r²SCAN+rVV10 gives Na2SrPb (P63/mmc, #194) a net magnetic moment μ of 0.00 Bohr magnetons per atom.

PBEsol, at 300 K with vibrations gives ErMgZn2 (Fm-3m) a mean atomic volume at T = 300 K from the PBEsol functional with lattice vibrations of 18.91 Å³ per atom.